Computed values

## GaMg3 (R-3m, No. 166)
LDA results
DOS within ~0.4 eV of EF: 0.355 states/eV per atom

## Co3Cu3Ni (Fmm2, No. 42)
r²SCAN results
DOS within ~0.4 eV of EF: 0.716 states/eV per atom
spin polarization near EF: -60.91 %
max. atomic spin moment ms: 1.974 μB

## CaLa3Te4 (Cmmm), neutral Te vacancy (next to 1 Ca and 5 La), 32-atom cell
r²SCAN results
DOS within ~0.4 eV of EF: 0.622 states/eV per atom

## Pd8SbSe2 (C2/m, No. 12)
r²SCAN results
DOS within ~0.4 eV of EF: 0.504 states/eV per atom